Computed values

[r2SCAN+rVV10] tetragonal barium ruthenium arsenide (BaRuAs) (space group #129): real dielectric function ε_1(633 nm) = 1.1, imaginary permittivity ε″ at 633 nm = 10
[DFT (r2SCAN)] orthorhombic Mg2Pt5Ga intermetallic (space group #55): real dielectric function ε_1(633 nm) = -9.2, imaginary permittivity ε″ at 633 nm = 35